Simulation summary

Hf$_{4}$CN$_{2}$ (I4/mmm, No. 139) by hybrid DFT (HSE06) → calculated energy gap 0.0 eV
SnGeSi4 (Cm) by hybrid DFT (HSE06) → average volume per atom 23 Å³ per atom
TaNb$_{3}$PN$_{3}$ (Cm, No. 8) by DFT (r2SCAN) → average volume per atom 12 Å³ per atom
CuAg (P4/nmm, No. 129) by PET-MAD-S 1.6 (machine-learned potential) → average volume per atom 14 Å³ per atom